First-principles data

1. Ti₃Mo₄RuN₈ [Cm], neutral interstitial O (Oᵢ), supercell size: 32 atoms: DFT (r2SCAN) max. displacement of host atoms 0.492 Å
2. BaVSnF₆ [P1], neutral interstitial Ba (Baᵢ), supercell size: 27 atoms: DFT (PBEsol) max. displacement of host atoms 2.598 Å
3. EuMg₂H₆ [P4/mmm], neutral Eu on the Mg site (EuMg), supercell size: 36 atoms: DFT (PBEsol) max. displacement of host atoms 0.982 Å
4. YRhAl₅ [P4/mmm], neutral interstitial He (Heᵢ), supercell size: 56 atoms: DFT (r2SCAN) max. displacement of host atoms 0.080 Å
5. Rb2Pt3S4 [Fmmm], neutral S interstitial, 36-atom cell: DFT (r2SCAN) max. displacement of host atoms 0.832 Å
6. WC-type ZrSe [P6̄m2], neutral interstitial O (Oᵢ), supercell size: 54 atoms: DFT (r2SCAN) max. displacement of host atoms 0.113 Å
7. ZnIn3AsSe4 [P1], neutral Ar interstitial, 36-atom cell: hybrid DFT (HSE06) max. displacement of host atoms 1.436 Å
8. TiRhCu [I4mm], neutral interstitial O (Oᵢ), supercell size: 27 atoms: DFT (r2SCAN) max. displacement of host atoms 0.322 Å